First-principles data

Within MS2, substitutional Ge in a sheet of P (1 out of 32) is found to have a total spin magnetic moment of the cell of 1 Bohr magnetons and a maximum spin magnetic moment on a single atom of 0.135 Bohr magnetons.